Simulation summary

| Crystal | Case | Method | Remark | Result |
|---|---|---|---|---|
| C-site vacancy in the interface region of SiO$_{2}$ on a 4H-SiC(1$\bar{1}$00) substrate | 2.0 Å into the 4H-SiC from interface 1, at a site bonded to 4 Si, Fermi level at the VBM of 4H-SiC, against graphite | HISS | one site in one model; the defect moves or rebonds away from this site; includes a wider rearrangement of the stack; not checked against measurements | formation energy of the defect with charge q = +2 0.82 eV |
| CHOH adsorbed on Mo(321) precovered with 1.2 C6H6 per nm² | 1.67 nm² cell | optB88-vdW//rev-vdW-DF2 | the same calculation in rev-vdW-DF2 missed its lab check on clean surfaces | formation energy (gas-phase references: CH$_{4}$, H$_{2}$O, H$_{2}$) 0.93 eV |
| Hf on Si's site near the interface of Hf0.5Zr0.5O2/SiO2 on Si(001) | 0.8 Å into the amorphous SiO2 from interface 2, the first interface of SiO2 with Hf0.5Zr0.5O2, at a site bonded to 4 O, Fermi level at the VBM of Si, against hcp Hf and Si | DFT-HSE06 | one site in one model; not converged with the cell's size; a hybrid's energy for a metal is a doubtful reference; not checked against measurements | formation energy of the defect with charge q = 0 -2.26 eV |
| O interstitial near where Al$_{2}$O$_{3}$ meets the (0001) face of Al$_{0.25}$Ga$_{0.75}$N | 5.9 Å into the Al0.25Ga0.75N from interface 1, the Ga face, (0001), of Al0.25Ga0.75N against Al2O3, bonded to 1 Al + 3 Ga at charge +2, bonded to 1 Al + 2 Ga at charge -2, Fermi level at the VBM of Al0.25Ga0.75N, against O2 molecules | HISS | one site in one model; not checked against measurements | formation energy of the defect with charge q = 0 1.19 eV; formation energy of the defect with charge q = -1 5.21 eV |
| an O vacancy near the interface of HfO2 on In-terminated InP(001) | 2.1 Å into the amorphous HfO2 from interface 1, the upper cation-terminated (001) face of InP against HfO2, at a site bonded to 3 Hf, Fermi level at the VBM of InP, against O2 molecules | HISS | one site in one model; not checked against measurements | formation energy of the defect with charge q = +1 3.50 eV |
| Se vacancy near the interface of amorphous Al$_{2}$O$_{3}$ on monolayer WSe$_{2}$ | 1.5 Å into the monolayer WSe2 from interface 2, at a site bonded to 3 W, Fermi level at the VBM of monolayer WSe2, against trigonal Se | HSE06+D3(BJ) | one site in one model; not converged with the cell's size; not checked against measurements | formation energy of the defect with charge q = -2 6.54 eV |
| atomic H adsorbed on Ru(0001) precovered with 11.8 H per nm² | 1.02 nm² cell | r²SCAN+rVV10//rev-vdW-DF2 | the same calculation in rev-vdW-DF2 missed its lab check on clean surfaces | formation energy with H$_{2}$(g) as the reference state -0.62 eV; adsorption energy difference from the bare surface (positive if weaker) 0.11 eV |
| CNH on Al/Ru-terminated RuAl(110) | - | rev-vdW-DF2 | this method missed its lab check | formation energy (gas-phase references: CH$_{4}$, NH$_{3}$, H$_{2}$) 1.28 eV |
| Al on Ga's site near the interface of pseudomorphic Al0.25Ga0.75N on GaN(0001) | 6.2 Å into the GaN from interface 1, the Ga face, (0001), of GaN against Al0.25Ga0.75N, at a site bonded to 4 N, Fermi level at the VBM of GaN, against fcc Al and α-Ga | DFT-HSE06 | one site in one model; a hybrid's energy for a metal is a doubtful reference; not checked against measurements | formation energy of the defect with charge q = 0 -1.87 eV |
| SiCl adsorbed on Ni-terminated δ-Ni2Si(100) (axes b < a < c) precovered with 3.8 SiCl per nm² | 1.05 nm² cell | r²SCAN+rVV10//rev-vdW-DF2 | the same calculation in rev-vdW-DF2 missed its lab check on clean surfaces | formation energy (gas-phase references: SiH$_{4}$, HCl, H$_{2}$) -2.12 eV; adsorption energy difference from the bare surface (positive if weaker) -0.40 eV |
| Al(N(CH3)2) adsorbed on Al/Rh-terminated RhAl(110) precovered with 15.8 Al per nm² | A = 1.01 nm² | optB88-vdW//rev-vdW-DF2 | the same calculation in rev-vdW-DF2 missed its lab check on clean surfaces; the surface itself rearranges | ΔE$_{form}$ (ref. Al(s), CH$_{4}$(g), NH$_{3}$(g), H$_{2}$(g)) 0.72 eV; adsorption energy difference from the bare surface (positive if weaker) 0.91 eV |
| Al(C2H5)(CH3O) adsorbed on Al-terminated D023-ZrAl3(110) | - | r²SCAN+rVV10//rev-vdW-DF2 | the same calculation in rev-vdW-DF2 missed its lab check | ΔE$_{form}$ (ref. Al(s), CH$_{4}$(g), H$_{2}$O(g), H$_{2}$(g)) 0.24 eV |
| NiCl adsorbed on Al/Ni-terminated NiAl(110) precovered with 3.2 CH3CH(CH2)CH3 per nm² | 0.94 nm² cell | rev-vdW-DF2 | this method missed its lab check on clean surfaces | formation energy, ΔE$_{form}$, using solid Ni, HCl gas and H$_{2}$ gas as references -0.69 eV; adsorption energy difference from the bare surface (positive if weaker) -0.20 eV |
| CH$_{3}$CHOH on EtCp-precovered Rh(111) (1.9 EtCp/nm²) | A = 1.57 nm² | optB88-vdW//rev-vdW-DF2 | the same calculation in rev-vdW-DF2 missed its lab check on clean surfaces | formation energy (gas-phase references: CH$_{4}$, H$_{2}$O, H$_{2}$) 1.42 eV |
| Si monovacancy near the interface between SiO$_{2}$ and Si(111) | 0.7 Å into the Si from interface 2, at a site bonded to 1 O + 3 Si, Fermi level at the VBM of Si, against Si | DFT-r2SCAN | one site in one model; not checked against measurements | formation energy of the defect with charge q = +1 4.41 eV; formation energy of the defect with charge q = -1 3.94 eV; formation energy of the defect with charge q = -2 5.05 eV |
| Al(CH$_{3}$)$_{3}$Br adsorbed on C-precovered (8.6 nm⁻²) Al-terminated Al$_{3}$Ta(110) | A = 1.4 nm² | rev-vdW-DF2 | this method missed its lab check on clean surfaces; the surface itself rearranges; the layer rearranges into a lower form than its reference; may include a further rebuilding of the surface | ΔE$_{form}$ (ref. Al(s), HBr(g), CH$_{4}$(g), H$_{2}$(g)) -1.31 eV; adsorption energy difference from the bare surface (positive if weaker) -0.86 eV |
| a-In-Ga-Zn-O (In:Ga:Zn = 1:3:2) containing an F_i defect | site where it relaxes to a fluoride ion in charge state -1, F coordinated to two Ga atoms at 1.97 and 2.20 Å, E$_{F}$ at the CBM, relative to ½F$_{2}$ | DD-PBE0 | a learned potential made the glass; not checked against measurements; one site in one model | formation energy at charge -1 -3.71 eV |
| F_O in a-InGaZnO$_{4}$ (cooling rate 270 K/ps) | O site, originally CN = 4 with r(O–Ga) = 1.90, 2.04 Å and r(O–In) = 2.12, 2.30 Å, E$_{C}$ − E$_{F}$ = 0, w.r.t. ½F$_{2}$ and ½O$_{2}$ | DD-PBE0 | a learned potential made the glass; not checked against measurements; one site in one model; includes a lasting rearrangement of the glass | formation energy at charge +1 -0.56 eV |
| interstitially incorporated H close to where an amorphous Al$_{2}$O$_{3}$ film meets a single layer of MoS$_{2}$ | 0.1 Å into the monolayer MoS2 from interface 2, bonded to 1 O at charge +1, bonded to 1 Al at charge -1, Fermi level at the VBM of monolayer MoS2, against H2 molecules | HSE06+D3(BJ) | one site in one model; not checked against measurements | formation energy of the defect with charge q = -1 3.46 eV |
| interstitial hydrogen in amorphous indium zinc oxide (In:Zn = 1:3) | averaged over 6 sites with the hydroxyl O coordinated by 2 In and 1 Zn, E$_{F}$ at the CBM, referenced to ½H$_{2}$ | DFT-HSE06 | a learned potential made the glass; not checked against measurements | formation energy at charge +1 -0.75 eV |
| interstitial H near the interface of HfO2 on Si(001) | 0.2 Å into the Si from interface 1, the upper (001) face of Si against HfO2, bonded to 1 O at charge +1, bonded to 2 Hf at charge -1, Fermi level at the VBM of Si, against H2 molecules | DFT-HSE06 | one site in one model; its rebonding leaves an atom further out short of a bond; not checked against measurements | formation energy of the defect with charge q = 0 1.53 eV |
| Al(N(CH3)2)(acac) adsorbed on Al/Cu-terminated θ-CuAl2(101) | acac: acetylacetonate | optB88-vdW//rev-vdW-DF2 | the same calculation in rev-vdW-DF2 missed its lab check | energy of formation from Al(s), CH$_{4}$(g), H$_{2}$O(g), NH$_{3}$(g) and H$_{2}$(g) 2.98 eV |
| Al(iPr-amd)I adsorbed on Al/Cu-terminated η2-CuAl(001) (axes b < c < a) | iPr-amd: N,N'-diisopropylacetamidinate | r²SCAN+rVV10//rev-vdW-DF2 | the same calculation in rev-vdW-DF2 missed its lab check | energy of formation from Al(s), CH$_{4}$(g), NH$_{3}$(g), HI(g) and H$_{2}$(g) 3.42 eV |
| interstitial hydrogen near the interface between GeO$_{2}$ and Ge(001) | interface 1, depth 0.3 Å (a-GeO$_{2}$), coordinated by 1 O at charge +1 and by 1 Ge at charge -1, E$_{F}$ = Ge VBM, H$_{2}$ reference molecules | HISS | one site in one model; not checked against measurements | formation energy of the defect with charge q = +1 -0.01 eV |
| SiH$_{3}$SiHSiH$_{3}$ on Si-terminated tetragonal MoSi$_{2}$(112) with 1.8 C$_{6}$H$_{6}$ nm⁻² preadsorbed | A = 1.65 nm² | optB88-vdW//rev-vdW-DF2 | the same calculation in rev-vdW-DF2 missed its lab check on clean surfaces | ΔE$_{f}$ [SiH$_{4}$(g)/H$_{2}$(g) reference] -1.03 eV |
| an O vacancy near the interface of Al2SiO5 on GaN(0001) | 2.5 Å into the amorphous Al2SiO5 from interface 2, the N face, (000-1), of GaN against Al2SiO5, at a site bonded to 1 Al + 1 Si, Fermi level at the VBM of GaN, against O2 molecules | DFT-r2SCAN | one site in one model; not converged with the cell's size; not checked against measurements | formation energy of the defect with charge q = +1 3.74 eV; formation energy of the defect with charge q = 0 5.28 eV |
| Cp adsorbed on Si-terminated TaSi2(10-12) precovered with 15.7 Si per nm² | A = 1.53 nm² | r²SCAN+rVV10//rev-vdW-DF2 | the same calculation in rev-vdW-DF2 missed its lab check on clean surfaces; the layer has a lower arrangement that the search missed; the layer is metastable | ΔE$_{f}$ [CH$_{4}$(g)/H$_{2}$(g) reference] 5.13 eV; adsorption energy difference from the bare surface (positive if weaker) -0.68 eV |
| CH$_{2}$CHN(CH$_{2}$)CH$_{2}$(ads) on Ni$_{2}$Al$_{3}$(10$\bar{1}$1) with Al termination | - | RPBE//rev-vdW-DF2 | the same calculation in rev-vdW-DF2 missed its lab check | formation energy (gas-phase references: CH$_{4}$, NH$_{3}$, H$_{2}$) 4.53 eV |
| O vacancy near the interface of HfO$_{2}$/SiO$_{2}$ on Si(110) | 0.8 Å into the amorphous SiO2 from interface 1, the upper (110) face of Si against SiO2, at a site bonded to 2 Si, Fermi level at the VBM of Si, against O2 molecules | DFT-HSE06 | one site in one model; not checked against measurements | formation energy of the defect with charge q = +2 4.92 eV; formation energy of the defect with charge q = +1 4.85 eV; formation energy of the defect with charge q = 0 4.96 eV |
| an N vacancy near the interface of Si3N4 on GaN(1-100) | 1.3 Å into the amorphous Si3N4 from interface 2, at a site bonded to 3 Si, Fermi level at the VBM of GaN, against N2 molecules | DFT-r2SCAN | one site in one model; not checked against measurements | formation energy of the defect with charge q = 0 3.43 eV |
| near-interface nitrogen vacancy in a-Al$_{2}$O$_{3}$/a-Si$_{3}$N$_{4}$ | in a-Si$_{3}$N$_{4}$ 1.8 Å from interface 2, at a site bound to 3 Si, Fermi energy at the a-Si$_{3}$N$_{4}$ valence-band edge, against the isolated N$_{2}$ molecule | DFT-HSE06 | one site in one model; not checked against measurements | formation energy of the defect with charge q = +3 -0.78 eV; formation energy of the defect with charge q = +2 0.53 eV; formation energy of the defect with charge q = +1 1.02 eV; formation energy of the defect with charge q = 0 3.86 eV; formation energy of the defect with charge q = -1 6.79 eV |
| atomic H adsorbate on Si-terminated CoSi$_{2}$(111) with a preadsorbed H density of 6.1 per nm² | A = 1.49 nm² | RPBE//rev-vdW-DF2 | the same calculation in rev-vdW-DF2 missed its lab check on clean surfaces | formation energy with H$_{2}$(g) as the reference state -0.17 eV |